- monoclinic HfO2 (#14), S-C pair (S(O)–C(O)), defect charge +1, S = 1/2, O positions (3 × Hf, d_avg = 2.08 Å) and (3 × Hf, d_avg = 2.08 Å), ~C1 point symmetry: PBEsol on HSE06 geometries sum of C atomic spin populations 0.55 electrons, sum of Hf atomic spin populations 0.12 electrons, sum of O atomic spin populations 0.19 electrons, sum of S atomic spin populations 0.13 electrons
- C (#227), Li on a lattice site (Li(C)), defect charge +1, total spin 1, approximate point group C3v: r2SCAN on HSE06 geometries (remark: may be spin-contaminated) sum of C atomic spin populations 1.79 electrons, sum of Li atomic spin populations 0.21 electrons
- β-Si3N4, Hf-C pair (Hf(Si)–C(Si)), +1 charge state, S = 1/2, symmetry close to C1: PBEsol on HSE06 geometries sum of C atomic spin populations 0.00 electrons, sum of Hf atomic spin populations 0.00 electrons, sum of N atomic spin populations 0.97 electrons, sum of Si atomic spin populations 0.03 electrons
- monoclinic ZrO2 (#14), Ge-C pair (Ge(Zr)–C(O)), -1 charge state, spin-1/2, at the O site with 4 Zr neighbors at an average distance of 2.21 Å, near-C1 symmetry: DD-PBE0 on HSE06 geometries (remark: this charge is never the stable one) sum of C atomic spin populations 0.73 electrons, sum of Ge atomic spin populations 0.00 electrons, sum of O atomic spin populations 0.17 electrons, sum of Zr atomic spin populations 0.10 electrons
- 4H-SiC (#186), Re substituting for Si (Re(Si)), 4H polytype, q = +1, S = 1, Si(k) site, ≈C_3v: DD-PBE0 on HSE06 geometries sum of C atomic spin populations 0.30 electrons, sum of Re atomic spin populations 1.38 electrons, sum of Si atomic spin populations 0.32 electrons
- monoclinic Ga2O3, vacancy-C pair (V(O)–C(O)), q = -1, S = 1/2, at the O site with 3 Ga neighbors (avg. 1.91 Å) and the O site with 4 Ga neighbors (avg. 2.01 Å), approximately Cs symmetry: r2SCAN on HSE06 geometries (remark: this charge is never the stable one) sum of C atomic spin populations 0.06 electrons, sum of Ga atomic spin populations 0.61 electrons, sum of O atomic spin populations 0.33 electrons
- bixbyite In2O3, F-C pair (F(O)–C(O)), 0 charge state, S = 1/2, symmetry close to C1: DFT-HSE06 (remark: this charge is never the stable one) sum of C atomic spin populations 0.69 electrons, sum of F atomic spin populations 0.01 electrons, sum of In atomic spin populations 0.09 electrons, sum of O atomic spin populations 0.22 electrons